Simulation summary

crystal, system, method, remark, O K-edge onset energy relative to that of the same atom in the defect-free cell [eV], O K-edge NEXAFS centroid shift referenced to the same atom without the defect [eV]
amorphous InGaZnO4, "O atom (neighbours Ga at 1.80 Å (which has 4 O), Zn at 1.86 Å (4 O), Zn at 1.94 Å (4 O); 2.52 Å from the defect) at an O vacancy (charge +2; the missing O was bonded to 1 In, 1 Ga and 1 Zn; nearest metals In at 1.7 Å, Zn at 2.1 Å, Zn at 3.0 Å, Ga at 3.1 Å and Ga at 3.4 Å)", LAK with a full core hole on r2SCAN geometries, such values missed their lab check; a learned potential made the glass; includes a lasting rearrangement of the glass, -0.30, 0.03